Computed values

- amorphous SiO2 with 4.1 OH per nm², tetrakis(dimethylamido)hafnium adsorbed on a full inhibitor layer of methanesulfonic acid (bound by MeSO3H + OH* → CH3SO3* + H2O; 3.4 per nm²), 1.45 nm² cell: transition-state theory on optB88-vdW//r2SCAN+rVV10 (remark: not checked against measurements; one patch of a glass that a learned potential made; the adsorbed precursor has a lower state, perhaps behind a barrier; the slab has a lower form; with estimated vibrations) lg(k_des/s⁻¹), molecular desorption, T = 150 °C 10.3, lg(k_des/s⁻¹), molecular desorption, T = 250 °C 12.5
- clean (111) facet of Cu, MoO2Cl2 adsorbed on a full inhibitor layer of acetic acid (bound by AcOH → C2H3O2* + ½ H2; 6.7 per nm²), simulation cell cross-section 1.48 nm²: transition-state theory on optB88-vdW//r2SCAN+rVV10 (remark: not checked against measurements; with estimated vibrations) lg(k_des/s⁻¹), molecular desorption, T = 250 °C 12.3
- clean (110) facet of W, HfCl4 adsorbed on a full inhibitor layer of hexanethiol (bound by HexSH → C6H13S* + ½ H2; 6.1 per nm²), less one molecule per cell,, simulation cell cross-section 1.48 nm²: transition-state theory on rev-vdW-DF2//r2SCAN+rVV10 (remark: not checked against measurements; the reference layer relaxed to a lower form; with estimated vibrations) lg(k_des/s⁻¹), molecular desorption, T = 150 °C 12.6
- bare Ru(0001), tetrakis(tert-butoxo)hafnium adsorbed on a full inhibitor layer of butylphosphonic acid (bound by BuPO3H2 → PC4H10O3* + ½ H2; 5.7 per nm²), less one molecule per cell,, 1.57 nm² cell: transition-state theory on r2SCAN+rVV10 (remark: not checked against measurements; the reference layer relaxed to a lower form; with estimated vibrations) lg(k_des/s⁻¹), molecular desorption, T = 150 °C 11.7
- β-Si3N4(0001) surface with OH and NH densities of 6.0 and 6.0 nm⁻², respectively, HfCl4 adsorbed on a full inhibitor layer of (dimethylamino)trimethylsilane (bound by SiMe3(NMe2) + H* → SiC3H9* + C2H7N; 2.0 per nm²), simulation cell cross-section 1.50 nm²: transition-state theory on optB88-vdW//r2SCAN+rVV10 (remark: not checked against measurements; the slab has a lower form; with estimated vibrations) lg(k_des/s⁻¹), molecular desorption, T = 150 °C 12.6